First-principles data

formula	symmetry	system	functional	remark	result	experiment
tetragonal Ta$_{3}$Mo$_{3}$CN$_{3}$	P4mm	-	r²SCAN	-	D(E) averaged from about 0.4 eV below to about 0.4 eV above E$_{F}$ 0.382 states/eV per atom	-
tetragonal ScCuGa$_{2}$	P4/mmm	Sc-site Hf, sublattice concentration 1/8	r²SCAN	-	D(E) averaged from about 0.4 eV below to about 0.4 eV above E$_{F}$ 0.439 states/eV per atom	-
hexagonal Ca$_{3}$WN$_{3}$	P6$_{3}$/m	N-site P, sublattice concentration 1/12	HSE	-	D(E) averaged from about 0.4 eV below to about 0.4 eV above E$_{F}$ 0.209 states/eV per atom	-
tetragonal Ba$_{2}$FeBiO$_{6}$	I4/mmm	-	r²SCAN	not the ground state	D(E) averaged from about 0.4 eV below to about 0.4 eV above E$_{F}$ 0.101 states/eV per atom; spin polarization near the Fermi level 44.64 %; maximum site-projected spin moment 2.845 μB	-
rhombohedral Zr$_{3}$NbSe$_{8}$	R$\bar{3}$m	-	r2SCAN+D3(BJ)	-	D(E) averaged from about 0.4 eV below to about 0.4 eV above E$_{F}$ 0.333 states/eV per atom	-
triclinic Ba₈AuN₂	P1̄	N-site O, 1 out of 6	HSE	-	D(E) averaged from about 0.4 eV below to about 0.4 eV above E$_{F}$ 0.731 states/eV per atom	-
triclinic Sc$_{3}$In$_{3}$Sb$_{2}$Te$_{4}$	P$\bar{1}$	-	MGGAC	-	D(E) averaged from about 0.4 eV below to about 0.4 eV above E$_{F}$ 0.254 states/eV per atom	-
monoclinic disilicon carbide	P2/m	neutral C self-interstitial, 24-atom simulation cell	r²SCAN	-	D(E) averaged from about 0.4 eV below to about 0.4 eV above E$_{F}$ 0.142 states/eV per atom	-
Ni6GaAl5	Cmmm	-	DFT-LDA	-	D(E) averaged from about 0.4 eV below to about 0.4 eV above E$_{F}$ 0.446 states/eV per atom	-
rhombohedral ZrWTi$_{3}$C$_{5}$	R3m	-	optB86b-vdW	-	D(E) averaged from about 0.4 eV below to about 0.4 eV above E$_{F}$ 0.279 states/eV per atom	-
U3Ga5	Cmmm	Ge substituting for Ga (site 2 of 3), 20% Ge	WC	-	D(E) averaged from about 0.4 eV below to about 0.4 eV above E$_{F}$ 1.547 states/eV per atom	-
rhombohedral Ta$_{7}$Cr$_{6}$	R$\bar{3}$m	-	N12	-	D(E) averaged from about 0.4 eV below to about 0.4 eV above E$_{F}$ 0.914 states/eV per atom	-
tetragonal HfTa$_{2}$N	P4/nmm	Hf-site Zr, sublattice concentration 1/8	GGA-PBEsol	-	D(E) averaged from about 0.4 eV below to about 0.4 eV above E$_{F}$ 0.664 states/eV per atom	-
rhombohedral YZr$_{3}$Al$_{8}$	R3m	-	vdW-DF3-opt2	-	D(E) averaged from about 0.4 eV below to about 0.4 eV above E$_{F}$ 0.410 states/eV per atom	-
trigonal Ir$_{2}$HgO$_{6}$	P$\bar{3}$1m	neutral vacant Ir site, 27-atom simulation cell	TASK	doubtful	D(E) averaged from about 0.4 eV below to about 0.4 eV above E$_{F}$ 0.405 states/eV per atom; spin polarization near the Fermi level 30.51 %; net spin magnetic moment per cell 1.734 μB; maximum site-projected spin moment 0.887 μB	-
Ru2InPb3	Fmmm	-	r2SCAN+SOC	-	D(E) averaged from about 0.4 eV below to about 0.4 eV above E$_{F}$ 0.771 states/eV per atom	-
Ti2RuCoSi2	Pmn21	-	GGA-PBEsol	-	D(E) averaged from about 0.4 eV below to about 0.4 eV above E$_{F}$ 0.703 states/eV per atom	-
orthorhombic Sn$_{2}$GeSi	Ama2	neutral Si-on-Ge antisite defect, 32-atom simulation cell	optPBE-vdW	-	D(E) averaged from about 0.4 eV below to about 0.4 eV above E$_{F}$ 0.132 states/eV per atom	-
VSi2	P3212	-	HSE03+SOC	-	D(E) averaged from about 0.4 eV below to about 0.4 eV above E$_{F}$ 0.353 states/eV per atom	-
tau4-FeAl$_{3}$Si$_{2}$	Pbcn	-	rMS-RPBEl	-	D(E) averaged from about 0.4 eV below to about 0.4 eV above E$_{F}$ 0.264 states/eV per atom	-
triclinic Ni$_{2}$Cu$_{13}$	P$\bar{1}$	-	DFT-LDA	-	D(E) averaged from about 0.4 eV below to about 0.4 eV above E$_{F}$ 0.419 states/eV per atom	-
tetragonal Sr$_{2}$Pd$_{4}$Sn$_{3}$As	P$\bar{4}$m2	neutral Sr self-interstitial, 30-atom simulation cell	r2SCAN+SOC	-	D(E) averaged from about 0.4 eV below to about 0.4 eV above E$_{F}$ 0.461 states/eV per atom	-
GeSi3C3Sn	Pm	-	r2SCAN+SOC	-	D(E) averaged from about 0.4 eV below to about 0.4 eV above E$_{F}$ 0.068 states/eV per atom	-
Hf3ZnO	Cmcm	In substituting for Zn, 1 in 6	GGA-PBEsol	-	D(E) averaged from about 0.4 eV below to about 0.4 eV above E$_{F}$ 0.577 states/eV per atom	-
monoclinic Nb$_{3}$MoCo$_{8}$	Cm	neutral Nb-on-Co antisite defect (site 6 of 6), 36-atom simulation cell	DFT-LDA	-	D(E) averaged from about 0.4 eV below to about 0.4 eV above E$_{F}$ 1.404 states/eV per atom	-
monoclinic Nb$_{7}$ReRh$_{8}$	C2/m	distant dopant pair	MS0	-	D(E) averaged from about 0.4 eV below to about 0.4 eV above E$_{F}$ 0.707 states/eV per atom	-
Si8CGe7	Pm	-	HSEsol	-	D(E) averaged from about 0.4 eV below to about 0.4 eV above E$_{F}$ 0.038 states/eV per atom	-
orthorhombic Pd$_{3}$Cu$_{13}$	Amm2	neutral vacant Pd site (next to 11 Cu and 1 Pd), 32-atom simulation cell	GGA-PBEsol	-	D(E) averaged from about 0.4 eV below to about 0.4 eV above E$_{F}$ 0.323 states/eV per atom	-
corundum-type V2O3	R-3c	-	optB88-vdW	-	D(E) averaged from about 0.4 eV below to about 0.4 eV above E$_{F}$ 0.780 states/eV per atom; spin polarization near the Fermi level 48.14 %; maximum site-projected spin moment 1.145 μB	ordered moment = 1.2 μB (for V)
orthorhombic WCoGe	Pnma	-	GGA-PBEsol	-	D(E) averaged from about 0.4 eV below to about 0.4 eV above E$_{F}$ 0.728 states/eV per atom	-
tetragonal MoGeSi	P4/mmm	-	SG4	-	D(E) averaged from about 0.4 eV below to about 0.4 eV above E$_{F}$ 0.187 states/eV per atom	-
tetragonal HfZrAg	P4/nmm	-	BEEF-vdW	-	D(E) averaged from about 0.4 eV below to about 0.4 eV above E$_{F}$ 0.942 states/eV per atom	-